First-principles data

r2SCAN run on Sc4C2SbAs (No. 187) finished: DOS within ~0.2 eV of EF = 0.276 states/eV per atom